SnSb$_{2}$I$_{2}$ (11$\bar{2}$3) surface (space group P$\bar{3}$m1) by r2SCAN+rVV10 (remark: perhaps lowered by a distortion) → surface formation energy 0.4 J/m2
Lu-Sc-Mg-Rh compound LuScMg$_{4}$Rh$_{4}$ (space group Cmmm) by r²SCAN → calculated band gap E$_{g}$ 0.0 eV
Sr$_{2}$FeScO$_{5}$ (strontium iron scandium oxide) (space group Pmc2$_{1}$) by r2SCAN+U → net spin moment 0.0 μ_B/atom
Rb$_{2}$HfTe$_{3}$ (rubidium hafnium telluride) (space group C2/m) by HSE → calculated direct band gap 2.16 eV, calculated SOC-corrected band gap 1.87 eV